Computed values

Q: What does r²SCAN give for monoclinic Zr2ZnAs in P2_1/m?
A: The H2 uptake by weight in the first reaction step is 0.31 %.

Task: estimate the r²SCAN result for tetragonal Zr2ReIn in P4/mmm.
Answer: H2 uptake by weight in the first reaction step 0.04 %

Task: estimate the r²SCAN result for hexagonal Sc5As4Te in P6_3/mmc.
Answer: H2 uptake by weight in the first reaction step 0.15 %

Q: What does r²SCAN give for monoclinic Sc2NiSi in P2_1/m?
A: The H2 uptake by weight in the first reaction step is 0.25 %.

Q: What does r²SCAN give for orthorhombic Sc2Ni2Pb in Cmmm?
A: The H2 uptake by weight in the first reaction step is 0.30 %.

Q: What does r²SCAN give for orthorhombic Sc6Ni2Si in Immm?
A: The H2 uptake by weight in the first reaction step is 0.16 %.

Q: What does PBEsol give for tetragonal Zr4IrGa in P4/mcc (species: H2, start: crystal)?
A: The H2 uptake by weight in the first reaction step is 0.27 %.